DFT results

Compound & Case & Theory & Remark & Zn 2p3/2 core ionization energy (relative to the vacuum level of the surface with no adsorbate, calibrated using one experimental peak) [eV] \\
\hline
pristine (10-10)-oriented slab of wurtzite-phase ZnO & surface Zn atom (bonded to 3 O, and to F of the adsorbate; 0.1 Å above the adsorbate-free surface's top heavy atom; Zn-O 1.93 to 2.06 Å, Zn-adsorbate F 1.86 Å; one of 2 alike) beside reacted NF3 (split into FN (on O) and 2 × F (on Zn)), coverage = 0.75/nm2 & PBEsol ΔSCF on r²SCAN+rVV10 geometries & its lab check passed, but had no case like this; its calibration, in a metal, may not carry over; other products may be lower & 1026.23 \\